Simulation summary

* ZrMoSe4 [P-6m2], neutral Zr antisite on the Mo site, periodic cell with 24 atoms: rVV10 density of states N(E) averaged over approximately E_F ± 0.4 eV 0.505 states/eV per atom
* WGe2 [I4/mmm], Sn substituting for Ge, 1 in 18: optB86b-vdW density of states N(E) averaged over approximately E_F ± 0.4 eV 0.270 states/eV per atom
* Ga2AlAsSb2 [F222]: r²SCAN+D3(BJ) density of states N(E) averaged over approximately E_F ± 0.4 eV 0.343 states/eV per atom
* Hf2TiCN2 [P-3m1], neutral N vacancy, periodic cell with 24 atoms: GGA-PBEsol density of states N(E) averaged over approximately E_F ± 0.4 eV 0.335 states/eV per atom
* CGe2Si5 [R3m]: GGA-PBEsol density of states N(E) averaged over approximately E_F ± 0.4 eV 0.105 states/eV per atom
* MgSi2 [R-3m]: LAK (remark: doubtful) density of states N(E) averaged over approximately E_F ± 0.4 eV 0.186 states/eV per atom
* LaY [P3m1], K substitutional on La (site 1 of 2), doped with 4.17% potassium: GGA-PBE density of states N(E) averaged over approximately E_F ± 0.4 eV 1.566 states/eV per atom
* Ti3NiSi4 [Pmc2_1], Ta substitutional on Ti (site 3 of 3), doped with 16.7% tantalum: r2SCAN meta-GGA density of states N(E) averaged over approximately E_F ± 0.4 eV 0.493 states/eV per atom